DFT results

We ran a mean-field microkinetic model on rev-vdW-DF2 (worse than guessing on published processes) on thermal ALD of Mo on Mo(321) from Mo(CO)6, then H2O (doses: 10 Pa for 2 s then 100 Pa for 10 s, with 5 s purges) (remark: this model missed its lab check; every site acts as a step edge in the model; the model has no sink for the precursor's carbon, so any that stays limits growth; saturation is unsure, as dense layers rebuild the surface; unlimited, CVD-like growth from an endless supply of gas, with solid C favoured; the precursor alone deposits more if its residues can form a compound) and found that its net Mo GPC at 200 °C is 270 atoms/nm².